Within DFT (LDA), an arsenopyrite-type cobalt diantimonide(0 0 1) slab (5.8 Å slab) is found to have a work function φ of 4.4 eV.

a monoclinic Pb5Se2Te3(0 1 0) slab (space group C2/m) (12.6 Å slab) was studied in DFT-PBEsol, where its ionization potential (IP) equals 4.5 eV.

AuCuSn2 (space group Imm2) was studied in PET-OMat-S (machine-learned potential), where its bulk modulus B equals 75 GPa.

WTa (space group Cmmm) was studied in PET-MAD-S 1.6 (machine-learned potential), where its ΔEf equals -0.1 eV/atom.

Zn substituting for Al in A15 Nb3Al (space group Pm-3n) (1 in 8) was studied in DFT-PBEsol, where its unit-cell edge length a equals 5.136 Å, its average of the 12 shortest interatomic distances from the doping site equals 2.877 Å and its change in average atomic volume equals -0.214 %.

A sheet of Mo3SeS2Te3 was studied in rSCAN, where its harmonic mean of the directional hole effective masses equals 8.822 m_e.

Within PET-OMat-S (machine-learned potential), a tetragonal strontium disilicide(1 0 0) slab (4.4 Å slab) is found to have a γ_surf of 0.8 J/m².

Within HSE06@PBE, a tetragonal Li4PH(0 0 1) slab (space group I4_1/a) (9.0 Å slab) is found to have a calculated band gap of 2.2 eV.

cubic CsRbW4O12 (space group F-43m) was studied in DFT (LDA), where its near-Fermi-level density of states (DOS, window half-width ≈ 0.4 eV) equals 0.503 states/eV per atom.

a hexagonal SrIn2P2(11-20) slab (space group P6_3/mmc) (4.1 Å slab) was studied in PET-OMAD-S+D3(BJ) (machine-learned potential), where its γ_surf equals 1.0 J/m².

Within PET-OMAD-S (machine-learned potential), a hexagonal LaY(10-10) slab (space group P6_3/mmc) (9.6 Å slab) is found to have a γ_surf of 0.7 J/m².

Within DFT-PBE, a tetragonal HfSiO(1 0 0) slab (space group P4/nmm) (8.2 Å slab) (remark: doubtful) is found to have a near-Fermi-level density of states (DOS, window half-width ≈ 0.2 eV) of 0.328 states/eV per atom.